Calculated properties

* bare amorphous HfO2, reaction Hf(MeCp)2Me(OMe) → Hf(MeCp)2(OMe)* + Me* (Hf(MeCp)2Me(OMe) = methoxo(methyl)bis(methylcyclopentadienyl)hafnium), 1.19 nm² cell: optB88-vdW//r2SCAN+rVV10 (remark: not checked against measurements; one patch of a glass that a learned potential made) reaction energy (from the separated reactants to the adsorbed products) -2.75 eV